DFT results

r2SCAN+rVV10 predicts that the reaction Ru(EtCp)2 → Ru(EtCp)* + EtCp* (Ru(EtCp)2 = bis(ethylcyclopentadienyl)ruthenium) at a full inhibitor layer of acetic acid (bound by AcOH → C2H3O* + O* + ½ H2; 3.9 per nm²) on clean Mo(110) (1.54 nm² of surface per supercell) (remark: not checked against measurements; a product has no bond to the surface, and might desorb; its electronic state is in doubt) has an adsorbed-product state energy with respect to the isolated reactants of 0.20 eV.

r2SCAN+rVV10//rev-vdW-DF2 gives *CO<sub>2</sub> → *CO + *O on Ru(0001) predosed with oxygen to 5.9 atoms nm⁻² (slab area 1.02 × 10⁻¹⁴ cm² per cell) (remark: not checked against measurements) an energy change of the surface reaction, each species adsorbed on its own of -0.82 eV.